- clinopyroxene CaFeGe2O6: BLYP calculated E_gap 0.00 eV
- Hf4TiN5 (space group I4/m), (110) surface, 19.9 Å film: r2SCAN+D3(BJ) surface energy σ 2.86 J/m²